Simulation summary

ωB97M-V//ωB97X-D3(BJ) gives the gas-phase dissociative electron attachment e⁻ + Hf(SiH3)(OMe)3 → Hf(SiH3)(OMe)2⁻ + OCH3 (remark: not checked against measurements) a thermochemical reaction threshold ΔE(0 K) of 4.86 eV.